With r2SCAN+rVV10 on r2SCAN geometries, we obtain for one impact of a neutral 25 eV Ar atom on amorphous Si₃N₄ bearing fluorine and NH in a rearranged geometry (incident along the normal, on a line that passes 0.33 Å from H 1.0 Å below the top and 0.78 Å from N 1.8 Å below the top, slab at 0 K, at the moment of the greatest force on the projectile) (remark: not checked against measurements; one trajectory, not a mean; a learned potential made the glass) a potential energy V (zero for the slab at rest with the projectile far away) of 7.87 eV.

Calculations on one impact of a neutral 25 eV Ar atom on Si(100)-(2×1) with F-saturated dimers (1 F on each dimer Si) (incident along the normal, on a line that passes 1.31 Å from Si 2.5 Å below the top and 0.63 Å from Si 3.9 Å below the top, slab at 0 K, at the moment of the greatest force on the projectile) with r²SCAN (remark: not checked against measurements; one trajectory, not a mean) yield a potential energy V (zero for the slab at rest with the projectile far away) of 10.13 eV.

Calculations on one impact of a neutral 6.8 eV Xe atom on Pt(111) without adsorbates (incident at 45° from the normal, on a line that passes 1.61 Å from Pt at the top and 1.20 Å from Pt at the top, slab at 0 K, at the moment of the greatest force on the projectile) with r2SCAN+rVV10 on r2SCAN geometries (remark: not checked against measurements; one trajectory, not a mean) yield a potential energy V (zero for the slab at rest with the projectile far away) of 1.36 eV.

With r2SCAN+rVV10 on r2SCAN geometries, we obtain for one impact of a neutral 5 eV Ar atom on graphite(0001) slab (incident at 45° from the normal, on a line that passes 1.42 Å from C at the top and 0.43 Å from C at the top, slab at 0 K, at the moment of the greatest force on the projectile) (remark: not checked against measurements; one trajectory, not a mean) a potential energy V (zero for the slab at rest with the projectile far away) of 1.61 eV.

Calculations on one impact of a neutral 25 eV Ar atom on Si0.5Ge0.5(100)-(2×1), with one Cl on each dimer atom (incident along the normal, on a line that passes 0.53 Å from Cl 2.0 Å above the top and 1.22 Å from Ge at the top, slab at 0 K, at the moment of the greatest force on the projectile) with r2SCAN+rVV10 on r2SCAN geometries (remark: not checked against measurements; one trajectory, not a mean) yield a potential energy V (zero for the slab at rest with the projectile far away) of 12.51 eV.

With r2SCAN+rVV10 on r2SCAN geometries, we obtain for one impact of a neutral 15 eV Ar atom on monolayer of MoS2 (incident along the normal, on a line that passes 1.44 Å from S at the top and 1.89 Å from S at the top, slab at 0 K, at the moment of the greatest force on the projectile) (remark: not checked against measurements; one trajectory, not a mean) a potential energy V (zero for the slab at rest with the projectile far away) of 7.49 eV.

With PBEsol on r2SCAN geometries, we obtain for one impact of a neutral 25 eV He atom on W(100) without adsorbates (incident along the normal, on a line that passes 0.42 Å from W at the top and 1.76 Å from W 1.5 Å below the top, slab at 0 K, at the moment of the greatest force on the projectile) (remark: not checked against measurements; one trajectory, not a mean) a potential energy V (zero for the slab at rest with the projectile far away) of 20.73 eV.

Calculations on one impact of a neutral 25 eV Ne atom on Cu(111) without adsorbates (incident along the normal, aimed at a point 0.1 Å from the highest Cu atom, on a line that passes 0.10 Å from Cu at the top and 1.36 Å from Cu 2.1 Å below the top, slab at 0 K, at the moment of the greatest force on the projectile) with r²SCAN (remark: not checked against measurements; the pseudopotentials make the closest collision's repulsion too low; one trajectory, not a mean) yield a potential energy V (zero for the slab at rest with the projectile far away) of 19.23 eV.

With r2SCAN+rVV10 on r2SCAN geometries, we obtain for one impact of a neutral 15 eV Ar atom on fluorinated monoclinic HfO₂(1̄11) surface with 18.3 F atoms per nm² (incident along the normal, aimed at a point 0.1 Å from the highest atom, which is F, on a line that passes 0.08 Å from F 1.8 Å above the top and 0.69 Å from Hf at the top, slab at 0 K, at the moment of the greatest force on the projectile) (remark: not checked against measurements; one trajectory, not a mean) a potential energy V (zero for the slab at rest with the projectile far away) of 7.98 eV.

Calculations on one impact of a neutral 50 eV Ar atom on amorphous SiO₂ (1.4 free OH nm⁻²) (incident at 30° from the normal, on a line that passes 1.84 Å from O 1.0 Å below the top and 1.53 Å from O 2.8 Å below the top, slab at 0 K, at the moment of the greatest force on the projectile) with r2SCAN+rVV10 on r2SCAN geometries (remark: not checked against measurements; one trajectory, not a mean; a learned potential made the glass) yield a potential energy V (zero for the slab at rest with the projectile far away) of 19.37 eV.

Calculations on one impact of a neutral 5 eV F atom on bare Mo(110) (incident along the normal, aimed at a point 0.1 Å from the highest Mo atom, on a line that passes 0.10 Å from Mo at the top and 1.47 Å from Mo 2.1 Å below the top, slab at 0 K, at the moment of the greatest force on the projectile) with r²SCAN (remark: not checked against measurements; one trajectory, not a mean) yield a potential energy V (zero for the slab at rest with the projectile far away) of 4.09 eV.